{"compound": "the reaction N2H4* → 2 NH2* on Ir(111) precovered with 13.6 F per nm²", "system": "1.03 nm² cell", "method": "RPBE//rev-vdW-DF2", "remark": "not checked against measurements", "energy change of the surface reaction, each species adsorbed on its own [eV]": 0.28}
{"compound": "amorphous In-Ga-Zn oxide (In:Ga:Zn = 1:1:4)", "system": "O atom (bonded to 4 Zn; 3.46 Å from the defect) at an O vacancy (charge +2; the missing O was bonded to 4 Zn; nearest metals Zn at 2.0 Å, Zn at 2.1 Å, Zn at 2.2 Å, Zn at 2.8 Å and Zn at 3.3 Å)", "method": "r²SCAN", "remark": "such values missed their lab check; a learned potential made the glass", "C_Q (e²qQ/h) of ¹⁷O [MHz]": -2.77, "quadrupolar asymmetry parameter η_Q": 0.77}
{"compound": "symmetric Σ13 (510) [001] tilt boundary in BCC iron", "method": "r²SCAN", "remark": "r2SCAN probably overstates its magnetism", "radius of the largest interstitial hole, to the nearest nucleus [angstrom]": 2.10}
{"compound": "initial complex of RhCl(CO)2 with Si2H6 on the gas-phase ligand-exchange pathway to RhH(CO)2 + SiH3SiH2Cl", "system": "singlet state", "method": "ωB97X-D3(BJ)", "entropy with respect to the infinitely separated reactants (298 K, 1 bar) [J/(mol K)]": -161.7, "length of the additional Rh-Si bond between the two reactants [angstrom]": 2.32, "bond order (Mayer) of the additional Rh···Si bonding interaction between the reactants": 0.86, "q_Hirshfeld (first reactant fragment) [e]": 0.06}